First-principles data

Task: estimate the r2SCAN+U result for ilmenite nickel(II) titanate (R-3, no. 148).
Answer: E_f -2.48 eV per atom
In the lab, it shows a formation enthalpy of -1202.4 kJ/mol (298 K).

Q: What does phonons at Γ and the response to a field (r2SCAN) give for Na2S2Zn (Ibam, no. 72)?
A: The static dielectric constant used in AMSET is 10.9 and the effective PO phonon energy ħω_PO is 33 meV.

Q: What does DFT-r2SCAN give for InRuSc2 (P4/mmm, no. 123)?
A: The B0 is 101 GPa.

Task: estimate the vdW-DF-cx result for C2Y3 (P-3m1, no. 164).
Answer: magnetic moment 0.00 μ_B/atom

Task: estimate the DFT-r2SCAN result for RhO2 (Pa-3).
Answer: average volume per atom 9.5 A^3/atom

Task: estimate the DFT-r2SCAN result for a (3-2-12) slab of GeMo3Nb3Sn (R3, no. 146).
Answer: E_surf 2.42 J/m²

Task: estimate the DFT-r2SCAN result for a (001) slab of La2Mn2NSi2 (C2/m, no. 12).
Answer: E_surf 0.94 J/m²

Task: estimate the DFT-r2SCAN result for Mo3Nb4Ti (Pmmm, no. 47).
Answer: superconducting gap variation across the Fermi surface (r2SCAN, SOC-corrected where applicable) 59 %, clean-limit λL (r2SCAN, SOC-corrected where applicable) 43 nm, intrinsic coherence length ξ0 (r²SCAN, SOC-corrected where applicable) 88 nm, λep⟨(ħω)²⟩ in r²SCAN, including any correction for spin–orbit coupling 283 meV² and α²F-weighted log-average phonon energy from r2SCAN, including any correction for SOC 18.1 meV

Task: estimate the DFT-HSE06 result for K2Ti4O9 (potassium tetratitanate) (C2/m, no. 12).
Answer: average volume per atom 13.4 A^3/atom

Task: estimate the anisotropic Eliashberg theory in r2SCAN result for CaRhSr2 (Pnma, no. 62) (spin-orbit: if heavy).
Answer: superconducting transition temperature from anisotropic Eliashberg theory in r2SCAN, including any correction for spin-orbit coupling 0.0 K

Task: estimate the an optimally tuned hybrid (PBE-based, with a spin-orbit correction) result for chalcopyrite AGSe.
Answer: calculated band gap indirectness (E_dir − Eg) from the optimally tuned hybrid 0.00 eV

Q: What does r2SCAN+DMFT at 600 K with U = 9 eV, J = 0.95 eV, a fixed double counting and no 4f levels on trivalent Ce give for CeFe2Al8 (Pbam) (u: 9.0, j: 0.95, double counting: fixed, bands: r2scan, kelvin: 600, wavelength: 5000)?
A: The paramagnetic gap from the DMFT optics calculation is 0.0 eV, the DMFT reflectance at 5000 nm is 77 %, the DMFT-calculated linear absorption coefficient for 5000 nm light is 19.6 per μm, the conductivity spectral weight from 0 to 0.5 eV in DMFT, normalised to its band-theory value is 97 %, the solar absorptance αs of the smooth metallic surface (DMFT) is 43.2 % and the DMFT-calculated visible light transmission (VLT) through a 10 nm metal layer is 19 %.

Task: estimate the HSE06+D3 result for La3Ga5O12 (lanthanum gallium garnet) (Ia-3d, no. 230) (remark: without LO-TO splitting).
Answer: highest-frequency Γ mode without LO–TO splitting 728 1/cm

Task: estimate the DFT-r2SCAN result for Ti2Al4C5 (R-3m).
Answer: B0 200 GPa

Task: estimate the vdW-DF-cx result for CLu2 (R-3m, no. 166).
Answer: volumetric mass density 10.01 g/cc, energy relative to competing phases -55 meV/atom and N(EF) 0.84 per eV per atom

Task: estimate the r2SCAN+DMFT at 600 K with a fixed double counting result for HoMg2Co9 (R-3m).
Answer: relative resistivity variation (assumed scattering rate 1/τ → 0.1/τ) 33 % and paramagnetic DMFT electronic thermal conductivity at 600 K 19.9 W/mK